* gas-phase dissociation CuF(dmap) → CuF + dmap, dmap: 1-dimethylamino-2-propoxo: PBE0-D3(BJ)//ωB97X-D3(BJ) (remark: not checked against measurements) bond dissociation energy at 0 K 3.40 eV
* CH3CH(ads) → CH3C(ads) + H(ads) on Al-terminated γ-TiAl(110): optB88-vdW//rev-vdW-DF2 (remark: the same calculation in rev-vdW-DF2 missed its lab check) activation barrier from the adsorbed reactant 0.43 eV
* chlorine-on-oxygen substitutional defect in amorphous indium-gallium-zinc oxide (In:Ga:Zn molar ratio of 2:3:1), O site coordinated by one Ga (1.86 Å), one Zn (2.05 Å) and two In (2.10, 2.30 Å) in the pristine host, Fermi level at CBM, relative to ½Cl2 and ½O2: DD-PBE0 (remark: a learned potential made the glass; not checked against measurements; one site in one model) formation energy (charge +1) 2.90 eV
* Ca interstitial in a-SiBCN with 8% H, defect charge 0, energetically preferred site of each cell, arithmetic mean over cells: r2SCAN (remark: the glass is a bond-switching model; the guest binds to a flaw of the glass in some cells) Bader charge of Ca 1.57 e, net spin moment 0 μB
* Cl-atom loss on electron ionization of gaseous AgCl(C2H4) (products: Ag(C2H4)⁺ + Cl + 2 e⁻): CCSD(T)//ωB97X-D3(BJ) (remark: not checked against measurements) thermochemical threshold energy at 0 K 10.28 eV
* monoclinic (P21/c) Hf0.5Zr0.5O2 with Ce on 6.25% of the cation sites, clamped to the polar phase's (001) plane at 0% biaxial strain, in its own lowest orientation, one quasi-random Hf15Zr15Ce2O64 cell: r²SCAN+rVV10 effective coordination number of O 3.4, mean bond length of O 2.141 Å
* non-crystalline ZrO2, reaction Zr-O + H2 → Zr-H + H-O of one molecule with one Zr-O bond, at one 2.16 Å bond selected for low product energy, attacked Zr coordinated by 6 O, leaving O by 3 Zr, Zr–O–Zr angles of 101° and 102° to the breaking bond: r²SCAN+rVV10 (remark: a learned potential made the glass; other bonds change too; the attacked bond doesn't fully break; includes a lasting rearrangement of the glass) zero-point correction to the transition-state energy (relative to the free gas and the empty glass) 0.19 eV, zero-point correction to the reaction energy (from the free gas and the empty glass) 0.26 eV
* RhO(CH2CHCHCH2)* dissociation to Rh(CH2CHCHCH2)* + O* at the (111) surface of rhodium: optB88-vdW//rev-vdW-DF2 (remark: the same calculation in rev-vdW-DF2 missed its lab check; the saddle has no imaginary mode on a rigid slab; DFT didn't follow the whole path) activation barrier from the adsorbed reactant 0.01 eV
* bond-cleaving attack of water, assisted by F⁻, on the Si–N bond of the Si3N4 cluster model Si(NH2)2F-NHSiH3 in the aqueous phase, 3 extra explicit H2O, [etchant] = 1 M, second alternative to the lowest path found, associative: ωB97M-V/C-PCM//B3LYP-D4 (remark: this method missed its lab check; ωB97M-V's Si-N barriers are far below those from measured etch rates) Gibbs energy barrier at 25 °C (largest rise from the reactants or any minimum reached first) 76.4 kJ/mol
* the reaction CH3CH2CH* → CH3CH2C* + H* on Ru(0001): RPBE//rev-vdW-DF2 (remark: not checked against measurements) reaction energy (each species adsorbed separately) -0.66 eV
* gaseous MoCl3Br2⁻, triplet, anion of: dibromotrichloromolybdenum: ωB97X-D3(BJ) zero-point energy 0.153 eV, lowest harmonic wavenumber 65 cm-1, highest harmonic wavenumber 426 cm-1
* hexagonal tantalum mononitride (P-6m2, #187), Co impurity, chemical-potential range limited by precipitation of the pure elements or by vacancies forming spontaneously, without other compounds as competing phases: optB86b-vdW on r²SCAN geometries (remark: the same calculation in r2SCAN missed its lab check; this route is in doubt) equilibrium activation energy of diffusion by N vacancies, from its most stable site (Ta-rich) 6.20 eV, equilibrium activation energy of diffusion by N vacancies, from its most stable site (N-rich) 14.21 eV
* the aqueous cleavage of the In-N bond of InCl2(H2O)-NH2 (a cluster model of InN) by OH⁻, 3 further explicit waters, etchant at 1 mol/L, hydrolysis: ωB97M-V/C-PCM//B3LYP-D4 (remark: this method missed its lab check; the change with temperature is unreliable; the metal has fewer neighbors than in many solids, so may react far more easily than its film; the metal may hold too few waters; ωB97M-V's barriers on metals are below measured ones) log10 of the Eyring rate per bond in s⁻¹ (80 °C, 1 mol/L of etchant) 6.3
* third transition state in the aqueous cleavage of the Si-F bond of Si(OH)2F-F by water, 3 further explicit waters, in pure water, associative path; at this point: Si-F breaks and 2 H transfers: B3LYP-D4/C-PCM Si-F distance (bond to the leaving group) 2.271 Å, magnitude of the imaginary frequency 184 cm-1
* Al(CH3)* + H* → Al* + CH4* on the Ni(111) surface: harmonic transition-state theory on optB88-vdW//rev-vdW-DF2 (remark: the same calculation in rev-vdW-DF2 missed its lab check on barriers) log10 of the forward rate constant in s⁻¹ (200 °C, per site at unit coverages) -7.6, log10 of the forward rate constant in s⁻¹ (300 °C, per site at unit coverages) -4.0, log10 of the forward rate constant in s⁻¹ (400 °C, per site at unit coverages) -1.5, log10 of the backward rate constant in s⁻¹ (300 °C, per site at unit coverages) 0.6
* free film of rock salt (Fm-3m) AlN, bare, from bulk and surface energies alone: PBEsol on r²SCAN+rVV10 geometries (remark: the same calculation in r2SCAN+rVV10 missed its lab check; rough under about 2 nm) thickness below which it is more stable than the wurtzite (P63mc) phase (at that phase's density) 1.1 nm
* amorphous In-Zn-O with In:Zn = 1:1, In atom (neighbours O at 2.09, 2.09, 2.11, 2.23, 2.29 and 2.59 Å; nearest metal Zn at 2.89 Å; 4.53 Å from the defect) at interstitial H (charge 0; as H on metal; nearest metals Zn at 1.8 Å, Zn at 1.8 Å, Zn at 2.9 Å, Zn at 3.1 Å and In at 3.6 Å): LAK on r²SCAN geometries (remark: a learned potential made the glass; this form is never the stable one in HSE06) net s spin on the atom (in its PAW sphere) -0.001 electrons, net p spin on the atom (in its PAW sphere) 0.000 electrons, net d spin on the atom (in its PAW sphere) 0.001 electrons
* methyl-functionalized amorphous SiO2 (model of SiOCH) with 2.8 Si-CH3/nm² and 1.4 OH/nm², reaction O-H* + Ru(acac)2(CO)2 → O-Ru(acac)(CO)2* + Hacac (Ru(acac)2(CO)2 = bis(acetylacetonato)dicarbonylruthenium), 1.45 nm² slab cell, gas phase at 10 Pa: transition-state theory on rev-vdW-DF2//r²SCAN+rVV10 (remark: this method missed its lab check on sticking probabilities; one patch of a glass that a learned potential made; the slab may have a lower form) log10 of the rate constant of the reaction from the adsorbed state in s⁻¹ (250 °C) 0.7
* La/F co-substituted tetragonal ZrO2 of space group P42/nmc, with La on 3.12% of cation sites and F on 1.56% of anion sites, fully relaxed Zr31LaO63F supercell, one special quasi-random structure: r²SCAN+rVV10 volume per cation site 34.01 Å³
* second transition state in the aqueous oxidation of the Si-Si bond of Si(OH)3-SiH3 (a cluster model of silicon) by H2O2, 6 further explicit waters, etchant at 1 mol/L, multistep oxidation; at this point: Si-O forms, Si-Si breaks, O-O breaks and 2 H transfers: ωB97M-V/SMD//B3LYP-D4 Si-Si Wiberg bond order (bond to the leaving group) 0.64, intrinsic atomic orbital charge on the central Si 1.62 e, intrinsic atomic orbital charge on the leaving Si 0.30 e
* gas-phase dissociative electron attachment e⁻ + EtCpH → C7H9 (SMILES C[CH]C1=CC=CC1) + H⁻, parent molecule: 1-ethylcyclopentadiene: PBE0-D3(BJ)//ωB97X-D3(BJ) (remark: not checked against measurements) thermochemical threshold energy at 0 K 2.54 eV
* La-doped wurtzite GaN with La on 33.3% of cation sites, (0001) thin film under -1% biaxial strain, one quasirandom Ga32La16N48 supercell, monodomain state: r2SCAN (remark: not checked against measurements) elastic constant C11 179 GPa, elastic constant C12 104 GPa, elastic constant C13 99 GPa, elastic constant C33 216 GPa, elastic constant C44 34 GPa
* one excess Ir atom in hydrogenated a-SiCN at 39 at.% H, ensemble mean over amorphous models, lowest-energy site in each: r2SCAN (remark: not checked against measurements; the glass is a bond-switching model) transition level above valence band (+1/0) 1.58 eV, transition level above valence band (0/-1) 2.04 eV
* the gas-phase dissociative ionization e⁻ + isoprene → CH3C(CH2)CCH2⁺ + H + 2 e⁻, parent molecule: 2-methyl-1,3-butadiene: ωB97M-V//ωB97X-D3(BJ) thermochemical threshold energy at 0 K 11.43 eV